Computed values

H-terminated Si(110) (one H per surface Si atom), etch step (*Si)(*SiH)Si(OH)2 + H2O(g) + NH3(g) → (*SiH)Si(OH)3 + *SiH + NH3(g) (H2O breaking the Si-Si back bond, with NH3 as the proton's relay; once the site has reacted with 1 H2O), lateral cell size: 1.25 nm²; HSE06-D3(BJ)//r2SCAN+rVV10 with a CCSD(T) cluster correction (remark: r2SCAN+rVV10 missed its lab check on barriers; the saddle covers only part of the step); energy barrier from the adsorbed reactants to the transition state: 0.63 eV; transition-state energy relative to the separated reactants: -0.26 eV; ΔE‡_rev (adsorbed products → TS): 1.37 eV
amorphous In-Ga oxide (In:Ga = 1:2), O atom (bonded to 1 In and 2 Ga; 3.99 Å from the defect) (the higher in coupling of 2 such) at an O vacancy holding two H (charge 0; as two H on metals; the missing O was bonded to 3 Ga; nearest metals Ga at 1.9 Å, Ga at 2.3 Å, Ga at 2.4 Å, Ga at 2.9 Å and Ga at 3.0 Å); LAK on r2SCAN geometries (remark: such values missed their lab check; a learned potential made the glass); C_Q(¹⁷O): 5.40 MHz
InGaZnO4 (R3m) with Ta on 4% of the In sites (4.9×10²⁰ cm⁻³), crystal with Ga and Zn in separate layers, periodic array of neutral dopants, at the undoped r2SCAN lattice, no spin-orbit coupling; TASK on r2SCAN geometries (remark: not checked against measurements); EF − EC (rigid-band approximation, undoped host at the same electron concentration): 1.051 eV; density of states at EF with the host bands unperturbed and EF shifted to give the same electron concentration: 1.7e+21 per eV per cm³
gaseous NiCl2(cod), name: dichloro(1,5-cyclooctadiene)nickel; G0W0@ωB97X-D3(BJ)//ωB97X-D3(BJ) (remark: not checked against measurements); BE of occupied level 19 (levels counted from the highest, degeneracies grouped): 13.4 eV; BE of occupied level 20 (levels counted from the highest, degeneracies grouped): 13.4 eV; BE of occupied level 21 (levels counted from the highest, degeneracies grouped): 13.5 eV; BE of occupied level 22 (levels counted from the highest, degeneracies grouped): 13.5 eV; BE of occupied level 23 (levels counted from the highest, degeneracies grouped): 13.8 eV; BE of occupied level 24 (levels counted from the highest, degeneracies grouped): 13.9 eV
[V(C2O4)(H2O)4]⁺ cation in water, octahedral, triplet, ligand bound by 2 carboxyl O; ligand, in any protonation state: oxalate; B3LYP-D4/C-PCM with 12 explicit outer waters; mean coordination bond length ⟨V–O(carboxyl)⟩: 2.003 Å; average V–OH₂ bond length: 2.041 Å; total number of HBs donated to the outer solvating waters: 8; number of H-bonds accepted by the solute from the outer waters: 4
alpha-cristobalite SiO2 (101) surface carrying 4.9 × 10¹⁴ single silanols/cm², band of the Hf-C stretch of CH3 bonded to Hf (mixed with the Hf-O stretch of O bonded to C and Hf; one mode per cell) at the reacting site after the step O-H* + Hf(MeCp)2Me(OMe) → O-Hf(MeCp)Me(OMe)* + MeCpH, slab model with a cell area of 1.6 nm²; PBEsol (remark: such values missed their lab check in r2SCAN+rVV10; the product may have lower forms); harmonic frequency: 483 cm^-1
SiO2/Si3N4, Si atom (bonded to 2 O at 1.68 to 1.69 Å, 1 N at 1.71 Å and 1 Si at 2.36 Å; 1.4 Å from the defect's centre; 0.3 Å into the amorphous SiO2 from the interface) at an O vacancy (charge -2; 0.4 Å into the amorphous SiO2 from the interface) in a stack; PBEsol ΔSCF on HSE06 geometries (remark: atoms' shifts narrowly missed their lab check; one small model of the interface; the carrier is trapped on other atoms nearby; the frozen core made Si's shifts 12% too large in test molecules; includes this model's interface dipole); Si 2p binding energy shift relative to the average inside the defect-free amorphous Si3N4: -1.77 eV; Si 2p binding energy shift due to initial-state effects, relative to the line averaged over the interior of the amorphous Si3N4 before the defect is introduced: -1.62 eV; core-hole relaxation contribution to the Si 2p chemical shift vs. the defect-free a-Si3N4 interior average: -0.15 eV
the gas-phase ligand exchange GaH(CH3)2 + AlH3 → GaH2(CH3) + AlH2(CH3); ωB97X-D3(BJ); Ga-H bond length in the first product (bond formed by the reaction): 1.57 Å; MBO(Ga–H) for the new bond in the first product: 0.95; Hirshfeld atomic charge of gallium in product 1: 0.43 e; r(Al–C) for the bond formed in the second product: 1.95 Å; BO_Mayer(Al–C) of the new bond in product 2: 1.07; Hirshfeld atomic charge of Al in the second reaction product: 0.52 e
vacant O site with N introduced at the defect near the boundary between Al2O3 and (001)-oriented Ge, a-Al2O3, 0.4 Å from interface 1 = upper Ge(001) surface in contact with Al2O3; r²SCAN (remark: one site in one model; not checked against measurements); passivation reaction energy ΔEr (products minus reactants, N2 molecules as the atom reservoir, EF at mid-gap of Ge): -0.45 eV; NH3 passivation energy E_pass with 3/2 H2 evolved (EF = Ev + Eg/2 of Ge, exothermic if negative): 0.54 eV
α-molybdenum(IV) telluride, F_Te; r2SCAN+rVV10 with HSE06 band edges (remark: this method missed its lab check on levels); zero-phonon line (ZPL) for hole capture at q = 0: 0.79 eV; E_rel (h⁺ capture at q = 0): 0.38 eV; average phonon energy for hole capture in charge state 0: 15 meV; lower bound to the Huang-Rhys S factor for hole capture at a centre in charge state 0: 25.7; classical barrier ΔEb for non-radiative hole capture in the 0 charge state: 0.11 eV; free-to-bound emission linewidth at 300 K (hole capture in charge state 0): 0.33 eV
fluorinated bixbyite In2O3(111), with 10.1 F per nm², recoil ejection of O from the surface, O bonded to 4 In atoms of the slab and 2.36 Å lower than the highest atom, initial velocity along the outward normal, 1.78 nm² supercell, T = 0 K; r²SCAN (remark: not checked against measurements); energy cost of removing a neutral oxygen atom with all atomic positions fixed: 6.87 eV
amorphous In-Ga-Zn oxide (In:Ga:Zn = 1:4:1), Ga atom (bonded to 5 O; 3.88 Å from the defect) at interstitial H (charge -1; as H on metal; nearest metals Ga at 1.7 Å, Zn at 1.8 Å, Ga at 2.8 Å, Ga at 3.0 Å and Ga at 3.1 Å); LAK on r2SCAN geometries (remark: such values missed their lab check; a learned potential made the glass; usually not the lowest form at this charge); NQCC C_Q for Ga-71: -18.0 MHz
bare Nb(110), ordered monolayer of the thiol C6H6S (R-SH → RS* + ½ H2, R = phenyl), 4.34 molecules per nm², 2 per cell; rev-vdW-DF2 (remark: this kind of calculation missed its lab check; such changes were mostly too negative); coating-induced work function change: -1.85 eV
Si0.5Ge0.5(100)-(2×1):H, one H per dimer atom, with an F areal density of 4.9 nm⁻² replacing H, recoil ejection of SiF2 from the surface, 1.22 nm² cell, 0 K, one simulation of a 5.502 eV kick along the outward normal to the whole SiF2 unit, which is anchored by 2 Si-Si bonds and whose Si sits 3.01 Å below the top atom; r2SCAN molecular dynamics; net potential-energy increase ΔEp after 488.8 fs: 4.32 eV; net potential-energy increase ΔEp after 572.8 fs: 4.18 eV; net potential-energy increase ΔEp after 652.3 fs: 4.44 eV
C (Fd-3m), vanadium (V, which isn't a vacancy) on C's site, charge 0, spin 1/2, about D2d symmetry, nucleus: C with 4 C at 1.53 to 1.55 Å, 3.92 Å from the atom with the most spin, mean of 4 alike; r2SCAN on HSE06 geometries; spin density integrated over the atom's Voronoi cell: -0.001 electrons
adsorbed AlClF2 on Al/Ru-terminated RuAl(110); r2SCAN+rVV10//rev-vdW-DF2 (remark: the same calculation in rev-vdW-DF2 missed its lab check; some starts fell apart, so it may be short-lived; the slab's lower magnetic state isn't used); adsorption energy, with more negative values meaning stronger binding: -2.27 eV; formation energy ΔEf with respect to solid aluminum and gaseous HCl, HF and H2: -5.85 eV
clean (10-10)-oriented GaN surface, F atom (bonded to Mo; F-Mo 1.85 Å) of intact adsorbed MoF6, adsorbed at an areal density of 1.01/nm²; HSE06 ΔSCF on r2SCAN+rVV10 geometries (remark: its lab check passed, but had no case like this; less sure, as electrons probably drifted into a level that the hole pulls down); F 1s BE (vs. E_vac of the adsorbate-free surface, one-point calibration to experiment): 689.20 eV
β-carborundum, W_Si, charge state +1, 1 unpaired electron, free-carrier scattering neglected, defect concentration 1 × 10²⁰ cm⁻³; HSE06 (partly with r2SCAN force constants) + T-matrix and Boltzmann transport (remark: the same calculation in r2SCAN missed its lab check on dopants that give free carriers; leaves out scattering by the defect's spin or reorientation; from a small supercell, whose images affect the defect strongly; the force constants are rough); LTC at 300 K with the defect modelled solely by its mass difference ΔM: 181 W/m-K
PtAl2 (Fm-3m), dissolved Ni, rich limits set by the pure elements or spontaneous vacancies, ignoring other compounds; r²SCAN (remark: this method missed its lab check); equilibrium activation energy for diffusion by the Al vacancy mechanism, relative to its most stable site (Pt-rich limit): 1.96 eV; Q (V_Al mechanism, equilibrium, Al-rich, from the most stable site): 6.19 eV
layered hexagonal phase of AlN containing calcium at 16.7% and zirconium at 16.7% of the cation sites, constrained to stay flat, wz (0001) in-plane lattice, ε∥ = +2%, 1 SQS, Al32Ca8Zr8N48; HSE06 on r2SCAN+rVV10 geometries (remark: this method missed its lab check); theoretical band gap (counting any defect levels): 1.62 eV
antipolar Pbca-Hf0.5Zr0.5O2 with 6.25% of the host cations replaced by barium and 3.12% of the oxygen sites left vacant to compensate, εxx = εyy = 0% referred to the polar phase's (111) plane, this phase's own lowest-energy orientation, one SQS realization, Hf15Zr15Ba2O62; LDA (remark: not checked against measurements); energy relative to the polar o-phase (Pca2_1) film: -23.4 meV per formula unit
hydroxylated hexagonal La2O3(0001) surface at a coverage of 10.0 OH nm⁻², Cl atom (in ClF, which has no bond to the surface; bonded to F; accepting an H bond from O) of reacted ClF3 (split into ClF2 (on La) and F (on La)), adsorbed at an areal density of 0.83/nm²; PBEsol ΔSCF on r2SCAN+rVV10 geometries (remark: not checked against measurements; one of several forms of this termination; the surface is metastable, as it has a lower form; other products may be lower; a little less sure, as it converged slowly); shift in Cl 2p3/2 core ionisation energy relative to chlorine attached to 3 F in ClF3 gas: -7.83 eV
amorphous In-Ga-Zn-O (In:Ga:Zn = 2:3:1), In atom (bonded to 6 O; 2.64 Å from the defect) at interstitial H (charge +1; as a hydroxyl; nearest metals Ga at 2.5 Å, In at 2.6 Å, Ga at 2.7 Å, In at 2.9 Å and Ga at 2.9 Å); r²SCAN (remark: not checked against measurements; a learned potential made the glass; without the cell's charged background, about 0.2 eV higher per unit of positive charge; with the core hole its sign may differ); initial-state contribution to the In 1s binding energy shift from the average over In atoms in the defect-free film: 0.36 eV; defect-induced initial-state shift in the In 1s binding energy of the same atom: -0.11 eV
the gas-phase ligand exchange SnCl2 + Al(C2H5)3 → Sn(C2H5)Cl + Al(C2H5)2Cl; ωB97X-D3(BJ); first reactant's reacting Sn–Cl bond length: 2.35 Å; Sn-Cl Mayer BO (reacting bond, reactant 1): 1.01; Hirshfeld charge of Sn in the first reactant: 0.49 e; separation between the Al and C atoms of the second reactant's reacting bond: 1.96 Å; BO_Mayer(Al–C) of the reacting bond in reactant 2: 1.03; charge on the aluminum centre in the second reactant by Hirshfeld partitioning: 0.57 e